Simulation summary

PBEsol+D3(BJ) gives silver copper bismuth antimonide (Ag<sub>4</sub>Cu<sub>4</sub>Bi<sub>3</sub>Sb) (#215) a density of states within about 0.4 eV of the Fermi level of 0.367 states/eV per atom.
GAM predicts that LuScIn2 (P4/mmm) has a density of states within about 0.4 eV of the Fermi level of 0.853 states/eV per atom.